Simulation summary

- TiCrAl (space group #38): r2SCAN meta-GGA ħω_p 1.03 eV, rms Fermi velocity ⟨v_F²⟩^(1/2) 0.96 ×10⁵ m/s, resistivity–mean free path product (ρλ) 47.7 ×10⁻¹⁶ Ω m², minimum plasma energy ħω_p 0.97 eV, largest principal value of ω_p 1.08 eV, electrical resistivity times electron mean free path (ρ·λ) for transport along the best axis 44.1 ×10⁻¹⁶ Ω m²
- Mg3NiGa3Ge2 (space group #189): r2SCAN meta-GGA ħω_p 4.56 eV, rms Fermi velocity ⟨v_F²⟩^(1/2) 9.43 ×10⁵ m/s, resistivity–mean free path product (ρλ) 23.2 ×10⁻¹⁶ Ω m², minimum plasma energy ħω_p 3.77 eV, largest principal value of ω_p 5.82 eV, electrical resistivity times electron mean free path (ρ·λ) for transport along the best axis 15.0 ×10⁻¹⁶ Ω m²
- Mn2TeSe2 (space group #71): r2SCAN meta-GGA ħω_p 3.24 eV, rms Fermi velocity ⟨v_F²⟩^(1/2) 4.99 ×10⁵ m/s, resistivity–mean free path product (ρλ) 25.2 ×10⁻¹⁶ Ω m², minimum plasma energy ħω_p 2.60 eV, largest principal value of ω_p 3.54 eV, electrical resistivity times electron mean free path (ρ·λ) for transport along the best axis 21.3 ×10⁻¹⁶ Ω m²
- ordered Ba0.25Ca0.75Mg (space group #123): r2SCAN meta-GGA ħω_p 3.71 eV, rms Fermi velocity ⟨v_F²⟩^(1/2) 4.62 ×10⁵ m/s, resistivity–mean free path product (ρλ) 17.7 ×10⁻¹⁶ Ω m², minimum plasma energy ħω_p 3.69 eV, largest principal value of ω_p 3.72 eV, electrical resistivity times electron mean free path (ρ·λ) for transport along the best axis 17.2 ×10⁻¹⁶ Ω m²
- Ba5Pd2In (space group #140): r2SCAN meta-GGA ħω_p 1.73 eV, rms Fermi velocity ⟨v_F²⟩^(1/2) 2.58 ×10⁵ m/s, resistivity–mean free path product (ρλ) 47.6 ×10⁻¹⁶ Ω m², minimum plasma energy ħω_p 1.37 eV, largest principal value of ω_p 1.88 eV, electrical resistivity times electron mean free path (ρ·λ) for transport along the best axis 40.8 ×10⁻¹⁶ Ω m²
- AgAl3 (space group #59): r2SCAN meta-GGA ħω_p 8.01 eV, rms Fermi velocity ⟨v_F²⟩^(1/2) 12.1 ×10⁵ m/s, resistivity–mean free path product (ρλ) 9.78 ×10⁻¹⁶ Ω m², minimum plasma energy ħω_p 6.47 eV, largest principal value of ω_p 9.38 eV, electrical resistivity times electron mean free path (ρ·λ) for transport along the best axis 7.39 ×10⁻¹⁶ Ω m²
- YZrRh (space group #189): r2SCAN meta-GGA ħω_p 3.05 eV, rms Fermi velocity ⟨v_F²⟩^(1/2) 2.75 ×10⁵ m/s, resistivity–mean free path product (ρλ) 15.6 ×10⁻¹⁶ Ω m², minimum plasma energy ħω_p 2.67 eV, largest principal value of ω_p 3.68 eV, electrical resistivity times electron mean free path (ρ·λ) for transport along the best axis 10.2 ×10⁻¹⁶ Ω m²
- KIrCl6 (space group #216): r²SCAN+rVV10 ħω_p 1.41 eV, rms Fermi velocity ⟨v_F²⟩^(1/2) 1.76 ×10⁵ m/s, resistivity–mean free path product (ρλ) 46.9 ×10⁻¹⁶ Ω m², spin polarization P of the electric current -100 %